First-principles data

PBEsol gives ordered Mg0.5Zn0.5O [P3m1, #156] (P3m1 order with 17% unlike pairs) an energy relative to the P3m1 ordering with 33% unlike pairs of 2.449 meV per atom.
PBEsol+D3 predicts that MgHgZnTe3 [P3m1, #156] (P3m1 order with 50% unlike pairs) (remark: doubtful: it includes the strain energy of another functional's geometry) has an energy relative to the P3m1 ordering with 33% unlike pairs of 1.536 meV per atom.
PET-OMAD-S (machine-learned potential) gives ordered Sn0.25Si0.25Ge0.5 [R3m, #160] an energy relative to the P3m1 ordering with 33% unlike pairs of 0.422 meV per atom.
PBE predicts that ordered Ga0.5Al0.5N [P3m1, #156] (P3m1 order with 50% unlike pairs) has an energy relative to the P3m1 ordering with 33% unlike pairs of 0.752 meV per atom.
HSEsol gives ordered Ga0.5Al0.5As [P3m1, #156] (P3m1 order with 17% unlike pairs) (remark: doubtful: it includes the strain energy of another functional's geometry) an energy relative to the P3m1 ordering with 33% unlike pairs of -0.851 meV per atom.
PBEsol+U predicts that MgZn2O3 [P3m1, #156] (P3m1 order with 17% unlike pairs) (remark: doubtful: it includes the strain energy of another functional's geometry) has an energy relative to the P3m1 ordering with 33% unlike pairs of 2.165 meV per atom.
MACE-MPA-0 (machine-learned potential) gives InGaAlP3 [P3m1, #156] (P3m1 order with 17% unlike pairs) an energy relative to the P3m1 ordering with 33% unlike pairs of -0.227 meV per atom.
SevenNet-l3i5 (machine-learned potential) predicts that MgCd2Se3 [P3m1, #156] (P3m1 order with 17% unlike pairs) has an energy relative to the P3m1 ordering with 33% unlike pairs of -1.188 meV per atom.
rigid-ion Morse (force field) predicts that CoZnO2 [P3m1, #156] (P3m1 order with 17% unlike pairs) has an energy relative to the P3m1 ordering with 33% unlike pairs of 0.036 meV per atom.
PBEsol gives Ga3PAs2 [P3m1] (P3m1 order with 17% unlike pairs) an energy relative to the P3m1 ordering with 33% unlike pairs of 0.001 meV per atom.
PBEsol predicts that In2GaAs3 [P3m1, #156] (P3m1 order with 17% unlike pairs) (remark: doubtful: it includes the strain energy of another functional's geometry) has an energy relative to the P3m1 ordering with 33% unlike pairs of -0.087 meV per atom.
PET-MAD-S 1.6 (machine-learned potential) predicts that GaAl2N3 [P3m1, #156] (P3m1 order with 17% unlike pairs) has an energy relative to the P3m1 ordering with 33% unlike pairs of 0.550 meV per atom.
r²SCAN+D3(BJ) predicts that Zn3S2Se [P63mc, #186] (remark: doubtful: it includes the strain energy of another functional's geometry) has an energy relative to the P3m1 ordering with 33% unlike pairs of 0.004 meV per atom.
PBE predicts that Ga2AlN3 [P3m1, #156] (P3m1 order with 17% unlike pairs) (remark: doubtful: it includes the strain energy of another functional's geometry) has an energy relative to the P3m1 ordering with 33% unlike pairs of -0.850 meV per atom.
RPBE predicts that ordered CdS0.5Se0.5 [P3m1, #156] (P3m1 order with 17% unlike pairs) has an energy relative to the P3m1 ordering with 33% unlike pairs of -0.212 meV per atom.
PBE gives ordered Hg0.5Zn0.5Te [R3m, #160] an energy relative to the P3m1 ordering with 33% unlike pairs of -0.010 meV per atom.
r2SCAN gives CuPt-ordered Ga2PAs [R3m] an energy relative to the P3m1 ordering with 33% unlike pairs of 0.077 meV per atom.
LDA predicts that Mg2ZnO3 [P63mc, #186] has an energy relative to the P3m1 ordering with 33% unlike pairs of 0.167 meV per atom.